Simulation summary

compound  case  method  remark  E_bind (>0 if bound) with respect to 2 separate H_i at 5.0 Å inside a-SiO₂, E_F at the a-InGaZnO₄ conduction-band minimum [eV]
O vacancy with 2 H added, near the interface between amorphous SiO₂ and the amorphous InGaZnO₄ beneath it (model 2)  0.5 Å from interface 2 on the amorphous InGaZnO₄ side  HSE06  one site in one model; the defect moves or rebonds away from this site; a lower structure may be missing; a nearby site is lower; a lower state of another sort isn't counted; not checked against measurements  0.84